First-principles data

Calculations on As2 S3 (space group C2/m) with revPBE+D3(BJ) yield an electron effective mass of 0.25 m_0.

Calculations on MgV2O6 (space group C2/m) (at 2 GPa) with mBJ (remark: doubtful) yield an electron effective mass of 1.70 m_0.

Calculations on C5 Si3 Ti2 (space group R3m) (-0.8% uniaxial strain along [1-100]) with PBEsol (remark: doubtful) yield an electron effective mass of 0.70 m_0.

Calculations on Ge3 O8 Ti1 (space group Immm) with r2SCAN (remark: doubtful) yield an electron effective mass of 1.21 m_0.

With WC, we obtain for spinel CdAl2S4 an electron effective mass of 0.34 m_0.

With PBE+D3(BJ), we obtain for Ga4TeSeS2 (space group P3m1) (+1.6% biaxial strain in the (0001) plane, other dimensions held) (remark: doubtful: the gap is so narrow that the bands may be inverted) an electron effective mass of 0.13 m_0.

With PBEsol, we obtain for Ge1 O8 Si3 (space group P3) (-1.5% biaxial strain in the (0001) plane, other dimensions held) an electron effective mass of 1.40 m_0.

With rSCAN, we obtain for Ca3 I3 P1 (space group Pm-3m) an electron effective mass of 0.40 m_0.

Calculations on Cl1 P1 Zr1 (space group P-4m2) (at 0.5 GPa) with LDA yield an electron effective mass of 0.17 m_0.

Calculations on La2Cl3I3 (space group Amm2) with r²SCAN+D4 yield an electron effective mass of 1.34 m_0.

Calculations on Al1 Ga1 In2 S6 (space group Cm) with PBE+D3(BJ) yield an electron effective mass of 0.45 m_0.

With PBE, we obtain for Fe1 O6 Sb1 Sc2 (space group Cm) (remark: doubtful) an electron effective mass of 4.61 m_0.

Calculations on Hf3TiO8 (space group P4/mmm) (at 20 GPa) with PBE (remark: doubtful) yield an electron effective mass of 1.44 m_0.

With PBEsol, we obtain for wurtz-stannite AgCd2GaS4 an electron effective mass of 0.13 m_0.

With r2SCAN, we obtain for KLaZr2Se6 (space group P4/mmm) (remark: doubtful: the gap is so narrow that the bands may be inverted) an electron effective mass of 0.25 m_0.

Calculations on Br2 Cl3 Rb5 (space group Immm) (+1% biaxial strain in the (001) plane) with optB88-vdW yield an electron effective mass of 0.39 m_0.